Calculated properties

CsCl-type RuSi(110) slab with one I-for-Si substitution 4.2 Å below its Ru/Si-terminated surface | rev-vdW-DF2 (remark: this method missed its lab check on pure metals) | substitution energy (I taken from gaseous HI minus ½ H2, Si returned to solid Si): 4.92 eV
Ti8C5 (space group R-3m), r2SCAN structure | PBEsol + Boltzmann transport with a constant mean free path (remark: the same calculation in r2SCAN missed its lab check) | apparent carrier density from the size of the mean Hall coefficient at 295 K: 2.79 ×10²² cm⁻³ | Hall mobility at 295 K per nm of mean free path: 0.628 cm²/(V s)
the gas-phase reaction SiH3(tBu) → SiH4 + Me2C=CH2 | CCSD(T)//PBE0-D3(BJ) (remark: not checked against measurements) | reaction enthalpy at 298 K: 96.6 kJ/mol
Mg2Ni3P (space group R-3m), r2SCAN structure | r2SCAN meta-GGA | mean Fermi velocity: 5.35 ×10⁵ m/s